Calculated properties

Task: estimate the ωB97X-D3(BJ) result for gaseous TiH(iPr)3⁺ (doublet, rearranged, cation of: hydridotriisopropyltitanium).
Answer: shortest Ti-C distance 2.019 Å